| Formula | Symmetry | Method | Bulk modulus [GPa] |
|---|---|---|---|
| NdOI | P4/nmm | r²SCAN+rVV10 | 35 |
| Li8TlPb2BiO12 | P2 | r²SCAN | 91 |
| Li4TiO4 | Cmcm | r²SCAN+rVV10 | 89 |
| HfZn2Al | P4/mmm | r²SCAN | 115 |
| Ge11Si5O32 | P-4 | r²SCAN | 28 |
| Sn8W8O33 | P1 | r²SCAN+U | 78 |
| Hf2Pt2N | P-3m1 | r²SCAN | 168 |
| Co3SbTe2 | Cmcm | r²SCAN | 91 |
| Ba2Gd5Te7 | I4/mmm | r²SCAN | 48 |
| Na3BiO4 | P2/c | r²SCAN | 69 |
| LiIn5Se8 | F-43m | r²SCAN+rVV10 | 55 |
| K3Na3LiAl3Ge2O12 | P1 | r²SCAN | 63 |
| Rb2FeSi3O9 | P-1 | r²SCAN+U | 73 |
| ScZrCdB3 | P-3m1 | r²SCAN | 134 |
| TiWO5 | Pnma | r²SCAN+U | 95 |
| Sr2Ca2Be3(SO4)F12 | P-4m2 | r²SCAN+rVV10 | 79 |
| Nb16Co16GaGe15 | P-42m | GGA-PBEsol | 197 |
| Zn19Zr19NbN40 | Cm | r²SCAN | 183 |
| PdPtInPb | Cmcm | GGA-PBEsol | 119 |
| NaCaHO | Cm | r²SCAN+rVV10 | 56 |
| defect chalcopyrite ZnIn2Te4 | - | GGA-PBEsol | 29 |
| Rb2CuAlAs2 | Ibam | r²SCAN+rVV10 | 28 |
| Sr2Al3O6 | I-43m | r²SCAN | 32 |
| YCuMgS3 | Pnma | r²SCAN | 70 |
| HgAl2GeAs4 | I-42m | r²SCAN+rVV10 | 72 |
| Ba5In4Se3 | I4/mmm | r²SCAN | 34 |
| W2SeS3 | Pnma | r²SCAN | 41 |
| TiNiCu | I4mm | r²SCAN | 175 |
| RbTl3Cl2F2 | R-3m | r²SCAN+rVV10 | 30 |
| Mg4Rh6PtAs6 | Im-3m | r²SCAN | 145 |
| RbNa6Zn8InF24 | R3 | r²SCAN+rVV10 | 86 |
| Ca5Y4Ge10 | Pm | r²SCAN | 62 |